Relaxed structures from a DFT study of Cd on Ga's site at the Ga core of the 90° Shockley partial in GaSb (F-43m)

They can include metastable forms and reference structures, such as a clean host or a free molecule. Learned potentials proposed many of the starting structures, and made any amorphous part.

The defect in the dipole's cell (CdGa287Sb288, charge -1), relaxed in r2SCAN:
576
Lattice="21.2393 -21.3152 0.0118 23.7565 21.3152 -0.032 0 0 17.3492" pbc="T T T"
Sb 22.118 -18.208 0.016
Ga 24.587 -17.291 0.023
Sb 16.977 -14.64 0.011
Sb 24.485 -14.638 0.014
Ga 19.487 -13.75 0.014
Ga 26.954 -13.712 0.002
Sb 11.885 -11.099 0.021
Sb 19.447 -11.087 0.009
Sb 26.92 -11.071 -0.001
Ga 21.956 -10.203 0.006
Sb 29.427 -7.562 -0.006
Sb 21.987 -7.543 0.006
Ga 24.493 -6.652 0.002
Ga 31.918 -6.702 0.015
Ga 16.986 -6.646 0
Sb 31.966 -4.051 0.014
Sb 24.613 -3.991 0
Ga 4.119 -3.114 0.002
Ga 19.657 -3.108 -0.002
Ga 27.122 -3.094 -0.007
Sb 20.007 -0.46 -0.001
Ga 1.231 0.446 0.041
Sb 8.269 3.134 -0.003
Sb 22.851 3.104 -0.004
Sb 38.352 3.06 0.006
Sb 15.51 3.225 -0.004
Ga 17.987 4.049 -0.002
Ga 25.374 4.013 -0.004
Ga 40.849 4.016 -0.009
Sb 33.098 6.607 0.024
Sb 18.061 6.682 0.003
Sb 25.497 6.669 -0.003
Ga 35.632 7.523 -0.005
Ga 20.544 7.561 -0.004
Ga 28.02 7.553 0.003
Sb 20.569 10.207 0.002
Sb 28.064 10.214 -0.002
Ga 15.608 11.045 0.024
Ga 23.055 11.106 -0.007
Ga 30.581 11.114 0.013
Sb 23.019 13.761 -0.009
Sb 30.563 13.781 -0.012
Ga 18.053 14.572 -0.015
Ga 25.511 14.657 -0.014
Sb 25.383 17.314 -0.004
Ga 20.399 18.18 -0.015
Ga 9.331 -6.633 0.055
Sb 9.276 -4.002 0.096
Sb 3.764 -0.447 0.089
Ga 8.566 0.454 0.057
Ga 33.073 3.914 0.07
Sb 15.582 13.681 0.066
Ga 34.465 -3.262 0.187
Ga 14.933 0.664 0.335
Sb 34.983 -0.684 0.693
Ga 12.636 0.647 1.322
Sb 37.621 -0.657 1.92
Sb 13.261 -3.864 2.011
Sb 11.873 3.146 2.017
Sb 30.626 -11.099 2.143
Ga 13.184 -6.554 2.099
Sb 31.103 -0.496 2.121
Sb 23.727 -0.441 2.149
Ga 26.277 0.463 2.092
Ga 42.511 0.469 2.143
Ga 7.026 4.069 2.126
Ga 14.282 4.138 2.13
Ga 9.415 7.589 2.095
Sb 18.388 -18.195 2.181
Ga 20.879 -17.295 2.185
Sb 20.754 -14.642 2.179
Sb 28.184 -14.61 2.157
Ga 15.661 -13.797 2.181
Ga 23.245 -13.748 2.179
Sb 15.656 -11.109 2.171
Sb 23.202 -11.094 2.172
Ga 33.125 -10.289 2.158
Ga 10.636 -10.184 2.208
Ga 18.18 -10.209 2.181
Ga 25.692 -10.199 2.171
Sb 33.113 -7.663 2.164
Sb 10.655 -7.5 2.199
Sb 18.217 -7.536 2.185
Sb 25.717 -7.548 2.169
Ga 20.743 -6.656 2.177
Ga 28.21 -6.671 2.16
Sb 5.463 -3.957 2.182
Sb 20.87 -3.993 2.181
Sb 28.305 -4.014 2.161
Ga 38.002 -3.272 2.169
Ga 30.798 -3.153 2.185
Ga 15.874 -3.053 2.151
Ga 23.394 -3.091 2.166
Ga 7.994 -3.039 2.238
Sb 16.408 -0.433 2.239
Ga 5.081 0.446 2.243
Ga 18.897 0.445 2.2
Sb 4.596 3.098 2.167
Sb 19.144 3.101 2.17
Sb 26.634 3.109 2.151
Ga 36.937 3.857 2.168
Ga 21.639 4.001 2.167
Ga 29.205 3.971 2.16
Sb 29.295 6.644 2.162
Sb 36.887 6.565 2.157
Sb 14.348 6.75 2.166
Sb 21.76 6.656 2.165
Ga 31.84 7.509 2.206
Ga 16.841 7.555 2.173
Ga 24.258 7.565 2.165
Sb 16.851 10.188 2.188
Sb 24.304 10.223 2.165
Sb 31.871 10.202 2.178
Ga 19.325 11.083 2.171
Ga 26.809 11.122 2.163
Sb 19.287 13.729 2.17
Sb 26.791 13.784 2.159
Ga 21.76 14.632 2.161
Ga 29.302 14.694 2.16
Sb 21.638 17.284 2.157
Ga 24.103 18.19 2.156
Sb 23.768 20.851 2.163
Ga 35.587 -6.818 2.276
Sb 34.288 3.01 2.292
Sb 35.559 -4.187 2.375
Sb 7.676 -0.367 2.401
Ga 33.549 0.445 2.609
Sb 12.663 -0.382 3.864
Ga 12.087 -2.982 4.223
Sb 41.225 -0.468 4.247
Ga 38.653 0.446 4.204
Ga 29.871 0.45 4.242
Ga 10.669 4.1 4.217
Sb 10.652 6.73 4.248
Ga 24.608 -17.309 4.349
Sb 16.974 -14.656 4.343
Sb 24.481 -14.657 4.344
Ga 19.486 -13.764 4.345
Ga 26.957 -13.761 4.34
Sb 19.452 -11.103 4.341
Sb 26.905 -11.116 4.337
Ga 29.388 -10.253 4.319
Ga 14.401 -10.165 4.332
Ga 21.958 -10.213 4.341
Sb 21.994 -7.554 4.338
Sb 29.38 -7.62 4.329
Sb 14.422 -7.471 4.305
Ga 31.88 -6.85 4.332
Ga 24.494 -6.653 4.334
Sb 31.879 -4.233 4.329
Sb 24.614 -3.998 4.328
Ga 4.124 -3.121 4.343
Ga 19.632 -3.085 4.35
Ga 27.116 -3.104 4.325
Sb 27.383 -0.45 4.302
Ga 1.25 0.454 4.329
Sb 15.432 3.095 4.275
Sb 22.866 3.107 4.332
Sb 38.32 3.089 4.321
Sb 8.2 3.225 4.323
Ga 17.917 3.98 4.332
Ga 25.392 4.01 4.323
Ga 40.845 4 4.31
Sb 18.032 6.635 4.339
Sb 25.515 6.674 4.327
Ga 20.52 7.531 4.333
Ga 35.635 7.495 4.341
Ga 13.124 7.594 4.333
Ga 28.038 7.568 4.326
Sb 13.115 10.217 4.339
Sb 20.559 10.183 4.333
Sb 28.09 10.24 4.327
Ga 23.044 11.094 4.334
Ga 30.615 11.151 4.336
Sb 23.012 13.749 4.33
Sb 30.624 13.839 4.325
Ga 18.05 14.593 4.348
Ga 25.504 14.643 4.325
Sb 25.388 17.299 4.318
Ga 20.402 18.196 4.32
Sb 22.13 -18.206 4.351
Sb 11.893 -11.126 4.364
Ga 16.967 -6.611 4.355
Ga 9.399 -6.502 4.357
Sb 39.21 -4.075 4.365
Sb 17.065 -3.939 4.367
Sb 9.42 -3.791 4.375
Sb 3.757 -0.46 4.352
Sb 19.989 -0.437 4.42
Ga 15.147 0.423 4.388
Ga 22.537 0.456 4.358
Sb 30.433 3.065 4.357
Sb 33.093 6.593 4.407
Ga 15.616 11.027 4.366
Sb 15.601 13.654 4.407
Ga 34.288 -3.29 4.54
Ga 33.056 3.898 4.467
Ga 8.78 0.652 4.677
Sb 33.802 -0.696 5.063
Ga 11.062 0.642 5.689
Sb 31.152 -0.669 6.261
Sb 37.662 -0.507 6.436
Ga 42.493 0.451 6.422
Sb 11.813 3.134 6.367
Ga 9.425 7.569 6.439
Sb 18.363 -18.208 6.515
Ga 20.863 -17.312 6.519
Sb 20.742 -14.655 6.518
Sb 28.185 -14.615 6.521
Ga 23.238 -13.77 6.515
Ga 15.71 -13.749 6.511
Sb 15.684 -11.08 6.494
Sb 23.191 -11.112 6.512
Sb 30.628 -11.108 6.485
Ga 33.114 -10.256 6.519
Ga 10.63 -10.174 6.524
Ga 18.204 -10.201 6.508
Ga 25.678 -10.215 6.502
Sb 25.697 -7.566 6.506
Sb 33.106 -7.63 6.529
Sb 10.641 -7.479 6.522
Sb 18.242 -7.539 6.501
Ga 20.762 -6.655 6.505
Ga 28.191 -6.709 6.5
Ga 13.177 -6.558 6.492
Sb 28.254 -4.065 6.502
Sb 5.432 -4 6.511
Sb 20.895 -3.998 6.498
Sb 13.227 -3.865 6.477
Ga 30.743 -3.27 6.478
Ga 37.953 -3.172 6.51
Ga 7.933 -3.057 6.507
Ga 23.416 -3.096 6.5
Sb 23.754 -0.448 6.514
Ga 26.26 0.483 6.493
Sb 4.595 3.109 6.511
Sb 19.122 3.09 6.505
Sb 26.617 3.125 6.502
Ga 14.298 3.997 6.46
Ga 21.632 3.988 6.496
Ga 29.167 4.01 6.496
Ga 37.043 3.979 6.528
Ga 7.041 4.063 6.521
Sb 14.326 6.648 6.481
Sb 21.755 6.649 6.5
Sb 36.958 6.643 6.504
Sb 29.281 6.673 6.506
Ga 16.811 7.52 6.508
Ga 24.258 7.549 6.496
Ga 31.819 7.549 6.542
Sb 16.84 10.162 6.531
Sb 24.301 10.209 6.499
Sb 31.862 10.229 6.516
Ga 19.323 11.056 6.502
Ga 26.808 11.101 6.497
Sb 19.298 13.702 6.5
Sb 26.779 13.763 6.493
Ga 21.763 14.641 6.497
Ga 29.288 14.657 6.492
Sb 21.658 17.3 6.49
Ga 24.134 18.203 6.489
Sb 23.801 20.866 6.466
Ga 35.592 -6.807 6.579
Sb 35.56 -4.176 6.648
Ga 15.819 -3.01 6.553
Sb 7.337 -0.44 6.612
Ga 4.856 0.444 6.56
Ga 18.672 0.449 6.58
Sb 34.519 3.06 6.637
Sb 16.07 -0.349 6.736
Ga 35.236 0.488 6.945
Sb 11.067 -0.418 8.201
Ga 11.719 -3.012 8.547
Ga 30.136 0.453 8.543
Sb 14.457 -7.524 8.634
Sb 27.551 -0.453 8.595
Sb 41.383 -0.471 8.627
Ga 38.902 0.431 8.556
Sb 30.471 3.094 8.636
Ga 10.681 4.079 8.557
Sb 10.643 6.708 8.606
Ga 13.127 7.549 8.646
Sb 22.122 -18.21 8.69
Ga 24.6 -17.314 8.691
Sb 24.489 -14.654 8.683
Sb 16.977 -14.642 8.686
Ga 19.487 -13.752 8.689
Ga 26.953 -13.715 8.674
Sb 11.892 -11.113 8.689
Sb 19.449 -11.09 8.685
Sb 26.919 -11.073 8.672
Ga 14.414 -10.2 8.665
Ga 21.956 -10.203 8.679
Ga 29.412 -10.21 8.653
Sb 29.426 -7.564 8.669
Sb 21.989 -7.543 8.681
Ga 24.494 -6.651 8.677
Ga 31.917 -6.703 8.69
Ga 9.314 -6.625 8.691
Ga 16.993 -6.65 8.671
Sb 31.964 -4.052 8.689
Sb 39.2 -4.104 8.652
Sb 9.218 -3.961 8.678
Sb 17.129 -3.989 8.658
Sb 24.615 -3.991 8.677
Ga 4.162 -3.106 8.708
Ga 19.671 -3.107 8.668
Ga 27.124 -3.094 8.668
Sb 20.011 -0.458 8.674
Ga 1.231 0.444 8.713
Ga 22.522 0.46 8.657
Sb 8.264 3.101 8.66
Sb 22.852 3.106 8.67
Sb 38.352 3.057 8.682
Sb 15.513 3.229 8.671
Ga 33.073 3.912 8.745
Ga 25.376 4.015 8.67
Ga 40.848 4.014 8.666
Ga 17.99 4.052 8.673
Sb 33.099 6.605 8.699
Sb 18.063 6.685 8.677
Sb 25.499 6.671 8.672
Ga 35.634 7.513 8.666
Ga 20.547 7.564 8.67
Ga 28.021 7.554 8.677
Sb 13.121 10.177 8.656
Sb 20.573 10.21 8.676
Sb 28.064 10.217 8.675
Ga 15.605 11.041 8.698
Ga 23.06 11.11 8.668
Ga 30.584 11.104 8.69
Sb 15.58 13.678 8.74
Sb 23.025 13.765 8.665
Sb 30.559 13.773 8.675
Ga 18.05 14.57 8.659
Ga 25.519 14.659 8.666
Sb 25.414 17.316 8.66
Ga 20.394 18.179 8.654
Sb 3.773 -0.45 8.779
Ga 8.591 0.417 8.763
Ga 34.462 -3.263 8.863
Ga 14.941 0.669 9.014
Sb 34.982 -0.685 9.368
Ga 12.652 0.651 10.017
Sb 13.276 -3.869 10.648
Sb 37.62 -0.657 10.596
Sb 11.873 3.148 10.697
Sb 28.185 -14.615 10.825
Ga 23.245 -13.748 10.844
Sb 15.656 -11.109 10.847
Sb 23.202 -11.095 10.843
Sb 30.626 -11.1 10.818
Ga 33.125 -10.29 10.832
Ga 25.692 -10.2 10.845
Sb 33.112 -7.663 10.838
Sb 10.653 -7.495 10.84
Sb 25.717 -7.548 10.844
Ga 28.21 -6.671 10.835
Ga 13.185 -6.557 10.761
Sb 28.304 -4.014 10.837
Ga 38.001 -3.272 10.842
Ga 15.885 -3.051 10.8
Ga 23.395 -3.09 10.841
Sb 31.102 -0.496 10.796
Sb 23.728 -0.441 10.824
Ga 26.278 0.464 10.767
Ga 42.512 0.469 10.814
Sb 4.595 3.095 10.849
Sb 19.145 3.101 10.845
Sb 26.634 3.109 10.826
Ga 36.937 3.857 10.844
Ga 21.64 4.002 10.842
Ga 29.205 3.972 10.835
Ga 7.026 4.063 10.79
Ga 14.282 4.14 10.806
Sb 29.295 6.645 10.837
Sb 36.887 6.565 10.833
Sb 21.761 6.657 10.84
Sb 14.348 6.752 10.841
Ga 9.415 7.587 10.771
Ga 16.842 7.556 10.847
Ga 24.258 7.565 10.841
Sb 24.304 10.224 10.841
Ga 19.326 11.084 10.844
Ga 26.81 11.123 10.843
Sb 19.287 13.73 10.842
Sb 26.793 13.785 10.839
Ga 21.76 14.633 10.834
Sb 21.639 17.285 10.819
Ga 24.104 18.191 10.816
Sb 23.77 20.851 10.835
Sb 18.388 -18.195 10.854
Ga 20.879 -17.295 10.858
Sb 20.754 -14.642 10.852
Ga 15.661 -13.797 10.856
Ga 10.635 -10.18 10.857
Ga 18.18 -10.209 10.855
Sb 18.217 -7.536 10.861
Ga 35.586 -6.819 10.95
Ga 20.743 -6.656 10.851
Sb 5.47 -3.956 10.892
Sb 20.871 -3.993 10.857
Ga 30.797 -3.153 10.861
Ga 8.002 -3.035 10.901
Sb 16.412 -0.432 10.915
Ga 5.085 0.444 10.938
Ga 18.9 0.446 10.874
Ga 31.841 7.511 10.881
Sb 16.851 10.188 10.861
Sb 31.871 10.204 10.857
Ga 29.304 14.695 10.852
Sb 35.558 -4.188 11.05
Sb 34.288 3.01 10.967
Sb 7.678 -0.366 11.104
Ga 33.549 0.445 11.285
Sb 12.657 -0.392 12.544
Sb 9.513 -3.821 12.949
Ga 12.11 -3.006 12.853
Sb 41.228 -0.466 12.921
Ga 38.656 0.448 12.878
Ga 29.871 0.452 12.917
Sb 15.43 3.092 12.95
Ga 10.678 4.112 12.898
Sb 10.658 6.74 12.925
Sb 22.126 -18.204 13.024
Ga 24.595 -17.287 13.017
Sb 16.973 -14.654 13.018
Sb 24.478 -14.642 13.013
Ga 19.485 -13.762 13.019
Ga 26.959 -13.763 13.012
Sb 11.885 -11.11 13.031
Sb 19.45 -11.101 13.017
Sb 26.907 -11.117 13.009
Ga 29.389 -10.251 12.993
Ga 14.396 -10.159 13.004
Ga 21.958 -10.213 13.013
Sb 21.992 -7.554 13.013
Sb 29.382 -7.619 13.003
Sb 14.414 -7.466 12.978
Ga 31.881 -6.849 13.007
Ga 24.493 -6.654 13.01
Ga 16.96 -6.608 13.026
Ga 9.422 -6.498 13.001
Sb 31.881 -4.232 13.004
Sb 39.214 -4.073 13.036
Sb 24.612 -3.998 13.005
Sb 17.052 -3.936 13.035
Ga 4.088 -3.129 13.048
Ga 19.622 -3.085 13.021
Ga 27.114 -3.104 13.001
Sb 3.754 -0.457 13.044
Sb 27.383 -0.45 12.977
Ga 1.254 0.456 13.002
Ga 22.537 0.456 13.032
Sb 22.866 3.106 13.006
Sb 30.434 3.067 13.032
Sb 38.321 3.092 12.997
Sb 8.206 3.259 12.991
Ga 17.914 3.978 13.007
Ga 25.391 4.01 12.997
Ga 40.845 4.002 12.984
Sb 18.03 6.633 13.013
Sb 25.514 6.673 13.002
Ga 20.518 7.528 13.007
Ga 35.632 7.508 13.012
Ga 13.129 7.601 13.009
Ga 28.039 7.569 13.001
Sb 13.119 10.223 13.014
Sb 20.555 10.18 13.007
Sb 28.092 10.241 13.004
Ga 15.619 11.03 13.04
Ga 23.04 11.09 13.009
Ga 30.615 11.167 13.015
Sb 23.007 13.746 13.003
Sb 30.632 13.854 13.014
Ga 18.053 14.594 13.022
Ga 25.497 14.642 13.004
Sb 25.361 17.297 12.981
Ga 20.407 18.197 12.989
Sb 19.988 -0.439 13.095
Ga 15.138 0.419 13.061
Ga 33.056 3.901 13.142
Sb 33.093 6.596 13.082
Sb 15.603 13.657 13.081
Ga 34.29 -3.289 13.215
Ga 8.745 0.696 13.391
Sb 33.803 -0.695 13.739
Ga 11.04 0.633 14.365
Sb 31.152 -0.668 14.936
Sb 11.813 3.125 15.044
Sb 13.215 -3.859 15.149
Sb 37.665 -0.506 15.11
Ga 42.496 0.453 15.096
Ga 14.294 3.995 15.135
Ga 9.426 7.577 15.113
Sb 23.801 20.869 15.14
Sb 18.362 -18.207 15.189
Ga 20.861 -17.309 15.193
Sb 20.741 -14.652 15.193
Sb 28.187 -14.608 15.196
Ga 23.236 -13.764 15.19
Ga 15.708 -13.743 15.186
Sb 15.678 -11.073 15.169
Sb 23.191 -11.107 15.186
Sb 30.631 -11.101 15.159
Ga 33.117 -10.252 15.194
Ga 10.628 -10.157 15.199
Ga 18.199 -10.196 15.182
Ga 25.68 -10.216 15.176
Sb 25.698 -7.567 15.18
Sb 33.109 -7.626 15.203
Sb 10.634 -7.466 15.2
Sb 18.233 -7.534 15.176
Ga 20.756 -6.655 15.179
Ga 28.191 -6.708 15.174
Ga 13.168 -6.549 15.168
Sb 28.254 -4.064 15.177
Sb 5.366 -4.012 15.189
Sb 20.883 -3.998 15.174
Ga 30.743 -3.269 15.152
Ga 37.961 -3.171 15.185
Cd 7.989 -3.059 15.159
Ga 23.407 -3.097 15.175
Ga 15.804 -3.014 15.228
Sb 23.752 -0.449 15.189
Ga 4.838 0.518 15.238
Ga 26.258 0.482 15.168
Sb 19.118 3.086 15.179
Sb 26.616 3.125 15.177
Sb 4.571 3.161 15.186
Ga 21.627 3.982 15.171
Ga 29.167 4.011 15.171
Ga 37.043 3.987 15.203
Ga 7.038 4.071 15.199
Sb 14.326 6.647 15.156
Sb 21.748 6.641 15.175
Sb 29.281 6.674 15.18
Sb 36.954 6.654 15.178
Ga 16.811 7.519 15.183
Ga 24.25 7.539 15.171
Ga 31.818 7.554 15.217
Sb 16.84 10.162 15.206
Sb 24.289 10.195 15.173
Sb 31.862 10.234 15.191
Ga 19.322 11.055 15.177
Ga 26.791 11.084 15.172
Sb 19.297 13.701 15.174
Sb 26.761 13.736 15.168
Ga 21.761 14.641 15.171
Ga 29.25 14.669 15.167
Sb 21.651 17.3 15.163
Ga 24.124 18.204 15.163
Ga 35.596 -6.805 15.254
Sb 35.566 -4.174 15.322
Sb 7.276 -0.357 15.286
Ga 18.667 0.446 15.254
Sb 34.521 3.062 15.311
Sb 16.066 -0.353 15.408
Ga 35.239 0.49 15.619
Sb 11.039 -0.432 16.876
Ga 38.904 0.433 17.231
Ga 30.136 0.454 17.218
Ga 10.688 4.094 17.228
Ga 14.409 -10.193 17.343
Ga 29.413 -10.207 17.328
Sb 14.449 -7.517 17.312
Sb 39.204 -4.103 17.33
Sb 17.11 -3.985 17.342
Ga 11.725 -3.023 17.254
Sb 27.55 -0.453 17.269
Sb 41.386 -0.469 17.302
Ga 22.519 0.458 17.332
Sb 30.472 3.095 17.31
Sb 10.649 6.72 17.28
Ga 13.133 7.556 17.32
Sb 13.125 10.183 17.33
